DFT results

monoclinic Sc3ZrS4 (space group #13)
functional: DFT (r2SCAN)
N_3d(E_F) of Sc in states/(eV·Sc atom): 0.84
N_4d(E_F) of Zr in states/(eV·Zr atom): 0.94
N_3p(E_F) of S in states/(eV·S atom): 0.069

rhombohedral SnAs3 (space group #166)
functional: DFT (r2SCAN)
N_5s(E_F) of Sn in states/(eV·Sn atom): 0.13
N_5p(E_F) of Sn in states/(eV·Sn atom): 0.22
N_4s(E_F) of As in states/(eV·As atom): 0.021
N_4p(E_F) of As in states/(eV·As atom): 0.15